DFT results

Ni(CH2CHCH2)2 on Si-terminated NiSi2(111) with 2.6 preadsorbed N(CH3)2 per nm², 1.15 nm² cell; optB88-vdW//rev-vdW-DF2 (remark: the same calculation in rev-vdW-DF2 missed its lab check on clean surfaces); adsorption energy (negative if bound): -2.27 eV; change in adsorption energy from the clean surface (positive if weaker): 0.72 eV